Calculated properties

At the r2SCAN+rVV10 level, a free-standing (101) film of 6 cation layers cut from tetragonal (P42/nmc) HfO2 (indexed on a 3.6 × 3.6 × 5.2 Å cell, bare, doped with 2 N for O and 1 O vacancy per 45 Å² cell, dopants in the second cation layer) (remark: not checked against measurements; the doped film is only metastable; the k-mesh can miss a band edge) shows an ionisation energy (face near the dopants) of 6.02 eV, an ionisation energy (far face) of 7.02 eV, an electron affinity (face near the dopants) of 1.95 eV, an electron affinity (far face) of 2.95 eV and a computed band gap (counting any surface states) of 4.07 eV. According to HSE06 on r2SCAN+rVV10 geometries, a free-standing (100) film of 3 cation layers cut from monoclinic (P21/c) ZrO2 (bare) (remark: this method missed its lab check; the k-mesh can miss a band edge) has an ionisation energy (from the bulk band edge, face with the higher vacuum level) of 8.69 eV and an ionisation energy (from the bulk band edge, face with the lower vacuum level) of 7.45 eV. At the one-shot HSE06 on r2SCAN+rVV10 orbitals and geometries level, a slab model of the orthorhombic Pca21 Hf0.5Zr0.5O2 (001) surface (free-standing, 4 cation layers) (c as the polar axis, Hf layers alternating with Zr layers, 26 Å² surface cell with 1 H⁺ bound to the negative side and 1 OH⁻ to the positive side) (remark: not checked against measurements; sensitive to the arrangement of H; the k-mesh can miss a band edge) shows an ionisation energy (polarization's positive face) of 7.19 eV, an ionisation energy (polarization's negative face) of 7.13 eV, an electron affinity (polarization's positive face) of 2.19 eV, an electron affinity (polarization's negative face) of 2.13 eV and a computed band gap (counting any surface states) of 5.00 eV.